First-principles data

When Sr2CaSbBrCl2 (No. 123) is calculated with DFT-LDA (remark: doubtful: it includes the strain energy of another functional's geometry), the mixing enthalpy with respect to P4/mmm Sr2CaSbBr3 and P4/mmm Sr2CaSbCl3 is 1.589 meV atom⁻¹.